Simulation summary

Task: estimate the DFT (r2SCAN) result for Ti6CP2 in P-62m.
Answer: states at the Fermi level 0.42 per eV per atom

Task: estimate the DFT (r2SCAN) result for Zr4VFe5 in P4/mmm.
Answer: states at the Fermi level 0.57 per eV per atom

Q: What does DFT (r2SCAN) give for Ca₂Rh₃PtAs₄ in P-4m2?
A: The states at the Fermi level is 0.56 per eV per atom.

Q: What does DFT (r2SCAN) give for Ni₄Cu₉Al₁₁ in Cmmm?
A: The states at the Fermi level is 0.22 per eV per atom.